CoSi (space group P213, no. 198), cobalt atoms randomly occupying silicon lattice sites, starting from ferromagnetic order, with defects on 6% of silicon positions, or 3.1 out of 100 sites in the crystal by DFT-PBEsol -> typical distance from Si to the nearest Si 2.69 Å, typical distance from Si to the nearest Co 2.29 Å, typical distance from Co to the nearest Co 2.64 Å